{"formula": "Mn2RuAuSb2", "sg": "P-4m2", "case": "+3% uniaxial strain along [110], other dimensions held", "xc": "PBEsol", "magnetic moment [μB/atom]": 1.2}
{"formula": "InAl4PSb4", "sg": "I-4, No. 82", "xc": "SevenNet-l3i5 (machine-learned potential)", "lowest optical phonon frequency at Γ (imaginary shown as negative) [1/cm]": 65.85}
{"formula": "CmPt2", "sg": "Fd-3m, No. 227", "case": "+0.5% strain applied along the [111] axis", "xc": "PBEsol", "magnetic moment [μB/atom]": 2.3}
{"formula": "K2InBiI6", "sg": "R3, No. 146", "xc": "r2SCAN", "B0 [GPa]": 13}
{"formula": "MoFeGaC", "sg": "P-3m1, No. 164", "xc": "PET-OMat-S (machine-learned potential)", "enthalpy of formation [eV atom⁻¹]": -0.1}
{"formula": "AsS", "sg": "Fm-3m, No. 225", "xc": "r²SCAN+D3(BJ)", "ρ [g/cm3]": 4.813, "average nearest-neighbor distance [Å]": 2.643, "unit-cell edge length a [Å]": 5.285, "closest interatomic contact involving arsenic [Å]": 2.643, "expt.": "AsS (realgar, P21/c): density = 3.477 g/cm³"}
{"formula": "C21H12OS2", "sg": "P2/c, No. 13", "xc": "r²SCAN+D3(BJ)", "remark": "without LO-TO splitting", "top zone-centre optical mode [1/cm]": 3213}
{"formula": "Ta8V", "sg": "I4/mmm, No. 139", "xc": "MACE-MPA-0 (machine-learned potential)", "enthalpy of formation [eV atom⁻¹]": 0.0}